r2SCAN ΔSCF on r2SCAN+rVV10 geometries run on F-terminated monoclinic HfO2(001) (7.6 bridging F/nm²), surface Hf atom (bonded to 4 O and 2 F, and to Cl of the adsorbate; 1.0 Å below the adsorbate-free surface's top heavy atom) beside intact adsorbed MoO2Cl2, areal coverage of 0.95 per square nanometer (remark: its lab check passed, but had no case like this; one of several forms of this termination; the surface is metastable, as it has a lower form; partly dissociated, with a bond stretched by over 18%; its calibration, in a metal, may not carry over; less sure for a transition metal in a compound) finished: Hf 4f7/2 core-level binding energy (CLBE, from the surface's pre-adsorption vacuum level, aligned to one measured peak) = 23.17 eV